Calculated properties

compound	space group	theory	atomic volume [Å³/atom]
C$_{15}$H$_{14}$BrMnN$_{2}$O$_{3}$S	P$\bar{1}$	r²SCAN+rVV10	11
CaHfZr2N4	Imma	r2SCAN	12
2H-chromium disulfide	-	r²SCAN+rVV10	17
MnCrSnCl6	Cc	r²SCAN+U+rVV10	25
Ta$_{2}$Co$_{12}$P$_{7}$	P$\bar{6}$	r2SCAN	11
TbPdGa	Pnma	r2SCAN	20
NiRuRhPt	I$\bar{4}$m2	r2SCAN	13
KCu$_{2}$MoBr$_{8}$	P$\bar{1}$	r²SCAN+U+rVV10	30